First-principles data

At the r2SCAN meta-GGA level, tetragonal Cu₂MgO₄ (I4₁/a, #88) shows a r2SCAN electronic dielectric constant of 9.08.
According to r2SCAN meta-GGA, monoclinic HgTiO₃ (P2₁/c, #14) has a r2SCAN electronic dielectric constant of 5.35.